Calculated properties

PBEsol on r2SCAN geometries run on one excess Rh atom in organosilicate low-k dielectric (SiCOH) with 1/4 of bridges as CH2, in charge state +3, EF = (E_VBM + E_CBM)/2, averaged over the most favourable site per cell (remark: not checked against measurements; the glass is a bond-switching model) finished: insertion energy relative to bulk Rh = 10.73 eV, solution energy relative to a free Rh atom = 4.06 eV